Compound	Space group	Case	Method	Remark	Result	measured
Tl2VCS	P-6m2, hexagonal	N-for-C substitution, 1 out of 7	r2SCAN	-	near-Fermi-level density of states (DOS, window half-width ≈ 0.4 eV) 0.240 states/eV per atom; spin polarization around the Fermi energy 46.39 %; total spin moment per cell 7.569 Bohr magnetons; highest spin magnetic moment among all atomic sites 1.105 Bohr magnetons	-
SnSi3CGe3	P3m1, trigonal	neutral C antisite on the Si site (site 1 of 3), cell size N_atoms = 32	PBEsol	-	near-Fermi-level density of states (DOS, window half-width ≈ 0.4 eV) 0.096 states/eV per atom	-
bcc Ta	-	Au substitutional, 1 out of 32	rVV10	doubtful: it includes the strain energy of another functional's geometry	substitutional energy -0.1 eV	-
ordered Hf0.5Ti0.5Si2	Amm2, orthorhombic	(010) surface plane, slab thickness = 7.2 Å	PBEsol	-	work function φ 4.5 eV	-
Li2CdCl4	Fd-3m, cubic	-	PBEsol	-	highest Γ-point phonon frequency of the simulation cell 359.0 cm^-1; ν (Hill average) 0.360; isotropic aggregate VP 4.018 km/s; polycrystalline transverse sound velocity 1.881 km/s; ΘD (elastic) 228.3 K	-
Si2CGe	P3m1, trigonal	-	PBE	-	near-Fermi-level density of states (DOS, window half-width ≈ 0.2 eV) 0.175 states/eV per atom	-
GeBiSbTe4	R3m	sheet, 1 layer	r2SCAN+rVV10	doubtful: it includes the strain energy of another functional's geometry	cleavage energy Ecl 0.3 J/m2	-
Ga2Al2N3As	P3m1, trigonal	Fe-for-Ga substitution (4-fold site), 1 out of 8	r2SCAN	-	near-Fermi-level density of states (DOS, window half-width ≈ 0.4 eV) 0.155 states/eV per atom; spin polarization around the Fermi energy -53.58 %; total spin moment per cell 3.864 Bohr magnetons; highest spin magnetic moment among all atomic sites 3.427 Bohr magnetons	-
ScInN2	Cmmm	(010) surface, 18.3 Å film	PBE	-	E_vac − E_VBM 3.8 eV	-
ordered NbAs0.5P0.5	Imm2, orthorhombic	(010) surface plane, slab thickness = 5.1 Å	PBE	-	near-Fermi-level density of states (DOS, window half-width ≈ 0.2 eV) 0.933 states/eV per atom	-
YNi2B2C	I4/mmm	(100) surface, 5.3 Å film	PBE	-	mean nearest-neighbour distance 1.833 Å; slab thickness d between the centres of the outermost atoms 3.740 Å; minimum nearest-neighbour distance 1.451 Å	-
α-Si3N4	P31c	C substituting for N (site 4 of 4), 1 in 16	PBE	-	lattice constant a 7.847 Å; length of lattice vector c 5.665 Å; average distance from the impurity site to the 3 nearest atoms 1.820 Å; volumetric strain based on volume per atom 1.055 %	-
Mg3Sn	-	(0001)-oriented slab, thickness ~10 Å, Zn replacing the outermost Mg atoms	PBEsol	-	work function φ 4.3 eV	-
Rb2PtI6	Fm-3m	(111) surface, 6.4 Å film	r2SCAN	-	electron affinity χ 4.6 eV	-
Ba2ZrPbO6	P4/mmm, tetragonal	-	PBE	-	lattice constant a 6.042 Å; length of lattice vector c 4.293 Å	-
CrOCl	-	free-standing 2D crystal	RPBE+U	-	magnetic moment 1.0 μ_B/atom	-
alpha-SnS	-	(110) surface plane, slab thickness = 9.5 Å	LDA	-	electron affinity χ 4.5 eV	SnS (Pnma): electron affinity 3.65 eV (single crystal, 300 K, XPS and IPES)
TiSnS4	Imma, orthorhombic	(110) surface plane, slab thickness = 10.0 Å	HSE06	-	E_vac − E_VBM 6.8 eV	-
NiRu3GeSi	Pmn21	-	r2SCAN	-	volume per atom 13 A^3/atom	-
rhombohedral CrCl3	R-3	sheet, 2 layers	RPBE	-	magnetic moment 0.8 μ_B/atom	-
ordered Mg0.75Zn0.25O	Pm-3m, cubic	Ag-for-Zn substitution, 1 out of 4	PBE	doubtful	total spin moment per cell 0.408 Bohr magnetons; highest spin magnetic moment among all atomic sites 0.137 Bohr magnetons	-
GaScAl2O6	Imm2	P substituting for O (next to 2 Al and 1 Sc), 1 in 24	rSCAN	-	total spin moment per cell 1 Bohr magnetons; highest spin magnetic moment among all atomic sites 0.306 Bohr magnetons	-
Na2MnCl4	Pbam, orthorhombic	(010) surface plane, slab thickness = 18.1 Å	revPBE	-	E_vac − E_VBM 5.3 eV	-
Th2Al	-	(101)-oriented slab, around 9 Å in thickness	PBEsol	-	theoretical bandgap 0.0 eV	-
ordered In0.8Al0.2P	Imm2, orthorhombic	(100) surface plane, slab thickness = 4.1 Å	PBE	-	E_surf 0.5 J/m2	-
BeMgO2	P3m1, trigonal	(11-20) surface plane, slab thickness = 4.5 Å	PBE	-	mean nearest-neighbour distance 1.666 Å; slab thickness d between the centres of the outermost atoms 3.224 Å; minimum nearest-neighbour distance 1.534 Å	-
SnGeSb4Te8	C2/m	sheet, 1 layer	rev-vdW-DF2	-	E_vac − E_VBM 4.9 eV	-
ZrTe	P-6m2	(11-20) surface, 3.8 Å film	PBEsol	-	near-Fermi-level density of states (DOS, window half-width ≈ 0.2 eV) 1.445 states/eV per atom	-
BiSbSeTe2	-	neutral Bi antisite on the Sb site in a sheet, cell size N_atoms = 20	PBE	-	electron affinity χ 4.5 eV	-
La2TeI2	R-3m, rhombohedral	free-standing 2D crystal, N = 2 layers	PBE+D3(BJ)	-	work function φ 3.8 eV	-
1T-SnSe2	P-3m1, trigonal	free-standing 2D crystal, N = 5 layers	r2SCAN	-	E_vac − E_VBM 6.1 eV	-
InGa2P3	Cmc21, orthorhombic	(110) surface plane, slab thickness = 7.7 Å	r2SCAN	-	E_vac − E_VBM 5.8 eV	-